Simulation summary

Crystal & Symmetry & Case & Theory & Remark & Result \\
\hline
Ta$_2$N & P$\bar{3}$1m & dissolved Li, chemical potentials bounded by the elemental phases or spontaneous vacancy formation, competing compounds not considered & PBEsol on r2SCAN geometries & the same calculation in r2SCAN missed its lab check & Ta-rich equilibrium activation enthalpy of diffusion via V_Ta, with its most stable site as the zero of energy 6.07 eV; activation energy for Ta-vacancy-mediated diffusion at equilibrium under N-rich conditions, referenced to the most stable site 4.48 eV \\
TaC & Fm$\bar{3}$m & dissolved Mo, chemical potentials bounded by the elemental phases or spontaneous vacancy formation, competing compounds not considered & r²SCAN & this method missed its lab check; this route is in doubt & Ta-rich equilibrium activation enthalpy of diffusion via V_Ta, with its most stable site as the zero of energy 7.47 eV; activation energy for Ta-vacancy-mediated diffusion at equilibrium under C-rich conditions, referenced to the most stable site 6.84 eV \\